Within HSE06, Sc2S (space group P-3m1) (+3.6% uniaxial strain along [1-100]) is found to have a calculated band gap of 0.00 eV.
Ti6IrBi (space group Pm-3) (+1% biaxial strain in the (001) plane) was studied in HSE06, where its calculated band gap equals 0.00 eV.
ordered InAs0.5P0.5 (space group P4/mmm, tetragonal) was studied in HSE06, where its calculated band gap equals 0.00 eV.
CaPdAg4 (space group F-43m) (+0.5% biaxial strain in the (111) plane) was studied in HSE06, where its calculated band gap equals 0.00 eV.
Within r²SCANh+SOC, PbSn2SSeTe (space group I4mm, tetragonal) is found to have a calculated band gap of 0.25 eV.
Within r²SCAN+rVV10, Ru5Pt (space group P-6m2) is found to have a calculated band gap of 0.00 eV.
Co2ZrAs2 (space group I4/mmm, tetragonal) was studied in PBEsol+SOC, where its calculated band gap equals 0.00 eV.
Cs2NaRhI4Br2 (space group C2/m) was studied in HSE06, where its calculated band gap equals 2.27 eV.
Tl2LaKI6 (space group R3, rhombohedral) was studied in WC, where its calculated band gap equals 2.78 eV.
FeNb5 (space group Cmmm, orthorhombic) was studied in SCAN, where its calculated band gap equals 0.00 eV.
Sc2H2FBr3 (space group P3m1, trigonal) was studied in HSE06+D3, where its calculated band gap equals 4.02 eV.
In3Zn3As2PTe3 (space group Cm, monoclinic) was studied in HSE06, where its calculated band gap equals 1.04 eV.
Within HSE06, OsSi4P4 (space group P1) (-3% uniaxial strain along [010]) is found to have a calculated band gap of 1.96 eV.
Within HISS, Al3PAsSb (space group P3m1, trigonal) is found to have a calculated band gap of 1.10 eV.
cubic sodium thioantimonate was studied in MGGAC, where its calculated band gap equals 3.10 eV.
Experiment gives InAs (zinc blende, F-43m) a band gap of 0.36 eV. Within HSE06, indium arsenide (space group Cmc2_1, orthorhombic) is found to have a calculated band gap of 0.40 eV.
Within PBEsol, Rh3Ca2As (space group R-3m, rhombohedral) ((0001) in-plane biaxial strain of +1%, no out-of-plane cell relaxation) is found to have a calculated band gap of 0.00 eV.
SrAl2B2O7 (space group R32) was studied in SCAN, where its calculated band gap equals 5.17 eV.
Within PBEsol+D3(BJ), ZnHg4S4Se (space group R3m, rhombohedral) is found to have a calculated band gap of 0.00 eV.
Within r²SCAN0, MoZn3N4 (space group Pmn2_1, orthorhombic) (under biaxial strain of -2% in the (001) plane) is found to have a calculated band gap of 4.21 eV.
nitrogen dioxide (space group P-1, triclinic) was studied in r²SCAN+D4, where its calculated band gap equals 2.85 eV.
Within HSE06, Ti2NbHfN2 (space group Pm, monoclinic) is found to have a calculated band gap of 0.00 eV.
Au2AgLa (space group I4/mmm, tetragonal) (at the lattice parameters of LaRhAu2) was studied in HSE06, where its calculated band gap equals 0.00 eV.
Within r2SCAN, TiSiC2 (space group R3m) (+1% uniaxial strain along [0001], other dimensions held) is found to have a calculated band gap of 1.52 eV.